## monoclinic IrSbAs [P21/c], temperature: 600, bands: hse06, carriers: holes, doping: 19
AMSET without the carriers' screening of phonons (r²SCAN's bands fitted to HSE06's, with spin-orbit coupling) results
thermoelectric power from AMSET for 10¹⁹ holes/cm³ at 600 K: 417 uV/K
p-type PF_max (AMSET, 600 K): 65.8 μW/(cm K²)
peak thermoelectric power factor (PF) for holes along the most favorable axis calculated with AMSET at 600 K: 101.4 μW/(cm K²)
ratio of the maximum p-type power factor along the best axis to the worst-axis power factor at the same carrier concentration (AMSET, 600 K): 2.9
dimensionless figure of merit at 600 K, optimized over hole concentration, for an assumed phonon thermal conductivity: 1.70

## cubic CdTe2 [Pa-3], temperature: 600, bands: hse06, carriers: holes, doping: 19
AMSET without the carriers' screening of phonons (r²SCAN's bands fitted to HSE06's, with spin-orbit coupling) results
thermoelectric power from AMSET for 10¹⁹ holes/cm³ at 600 K: 400 uV/K
p-type PF_max (AMSET, 600 K): 25.6 μW/(cm K²)
peak thermoelectric power factor (PF) for holes along the most favorable axis calculated with AMSET at 600 K: 25.6 μW/(cm K²)
ratio of the maximum p-type power factor along the best axis to the worst-axis power factor at the same carrier concentration (AMSET, 600 K): 1.0
dimensionless figure of merit at 600 K, optimized over hole concentration, for an assumed phonon thermal conductivity: 0.87

## orthorhombic Ga2Te5 (digallium pentatelluride) [Cmc21]
AMSET without the carriers' screening of phonons (r²SCAN's bands fitted to HSE06's, with spin-orbit coupling) results
thermoelectric power from AMSET for 10¹⁹ holes/cm³ at 600 K: 456 uV/K
polar optical phonon scattering rate of holes in the pure crystal at 600 K: 170.7 per ps
fraction of hole scattering due to polar phonons in the pure crystal at 600 K: 85 %
hole conductivity σp from AMSET (10¹⁹ holes/cm³, 600 K): 17 S/cm

## rhombohedral CdGe6Te7 [R3], temperature: 600, carriers: holes, doping: 19
AMSET, without screening, in r²SCAN with spin-orbit coupling results
thermoelectric power from AMSET for 10¹⁹ holes/cm³ at 600 K: 406 uV/K